Computed values

- gas-phase ion-pair formation e⁻ + Zr(NH2)3(NMe2) → Zr(NH2)3⁺ + NMe2⁻ + e⁻: CCSD(T)//ωB97X-D3(BJ) (remark: not checked against measurements) thermodynamic energy threshold E_thr at 0 K 9.13 eV